Calculated properties

a single V adatom on bare MgO(100) by transition-state theory on rev-vdW-DF2 with r²SCAN+rVV10's prefactor (remark: the same calculation in r2SCAN+rVV10 missed its lab check on barriers; assumes that the spin changes freely along the path; functionals disagree on its spin) => adatom hop rate per path along the easy diffusion direction at 25 °C 28000 s⁻¹, adatom hop rate per path along the easy diffusion direction at 100 °C 1e+06 s⁻¹, adatom hop rate per path along the easy diffusion direction at 250 °C 6e+07 s⁻¹, adatom hop rate per path along the easy diffusion direction at 400 °C 5.8e+08 s⁻¹
in-plane Hf diffusion at the Cu(111)/TiN(111) coincidence interface (Ti-terminated TiN), commensurate 4:3 interface supercell, rotated 30°, TiN strained -2.4%/-2.4% by DFT-r2SCAN (remark: this method missed its lab check; an idealized interface) => activation energy for diffusion along [-101] (including any defect formation energy) 1.18 eV, activation energy for diffusion along [1-21] (including any defect formation energy) 1.18 eV
the gas-phase oxidative addition Ir(hfac)(CO) + SiH2Cl2 → Ir(SiH2Cl)(hfac)Cl(CO), hfac: hexafluoroacetylacetonate by ωB97X-D3(BJ) => Hirshfeld partial charge on Ir in the reaction product 0.21 e
bare a-Al2O3, etch step CHF3(g) → CF2 (near the surface, with no covalent bond to it) + F (on 1 Al) + H (on 1 O) (CHF3 breaking its C-F bond), in-plane cell area of 1.11 nm² by HSE06-D3(BJ)//r²SCAN+rVV10 (remark: one patch of a glass that a learned potential made) => calculated initial thin-slab band gap including surface states 5.36 eV, energy of the highest occupied state of the initial slab, referenced to vacuum -8.05 eV, vacuum-aligned LUMO level of the starting slab -2.69 eV, calculated E_gap (thin slab, incl. surface states, products adsorbed) 5.09 eV
the reaction H2* → 2 H* on Ir(211) precovered with 9.1 O per nm², 1.09 nm² cell by harmonic transition-state theory on r²SCAN+rVV10//rev-vdW-DF2 (remark: the same calculation in rev-vdW-DF2 missed its lab check on clean surfaces' barriers; a pose with a barely broken bond is lower; an adsorbed state may be short-lived; the layer has a lower arrangement that the search missed; the search may have missed a lower arrangement of the layer; the saddle is mainly another motion than the bond's breaking) => log10 of the rate constant of the forward reaction in s⁻¹ at 200 °C 12.4, log10 of the rate constant of the forward reaction in s⁻¹ at 300 °C 12.3, log10 of the rate constant of the forward reaction in s⁻¹ at 400 °C 12.2
hydrogen-terminated silicon (100)-(2×1) with one hydrogen atom at each end of every dimer, band of the symmetric Si-C stretch of CH3 bonded to Si (mixed with the bend of SiH bonded to three Si; one mode per cell) at the reacting site after the step Si-H* + SiMe3Cl → Si-SiMe3* + HCl, simulation cell of 1.2 nm² by r²SCAN+rVV10 (remark: the product may have lower forms) => harmonic frequency 624 cm⁻¹
aqueous cleavage of the Si-P bond of SiH2(OH)-PH2 (a cluster model of phosphorus-doped silicon) by HF with H3O⁺, 3 additional explicit water molecules, 1 M preassociated etchant, associative pathway by ωB97M-V/SMD//B3LYP-D4 (remark: this method missed its lab check) => electronic energy of the fourth transition state relative to the separated reactants (Si-P breaks, Si-O breaks and H transfer) -61.0 kJ/mol, electronic energy change from the isolated reactants to the product complex -124.9 kJ/mol
the reaction Al(C2H5)2I* → Al(C2H5)2* + I* on Al/Cu-terminated θ-CuAl2(101) by harmonic transition-state theory on rev-vdW-DF2 (remark: this method missed its lab check on barriers; a bond is so stretched that an adsorbate may be little more than its pieces; no saddle was found on the path) => log10 of the rate constant of the forward reaction in s⁻¹ at 200 °C 11.9, log10 of the rate constant of the forward reaction in s⁻¹ at 300 °C 12.2, log10 of the rate constant of the forward reaction in s⁻¹ at 400 °C 12.4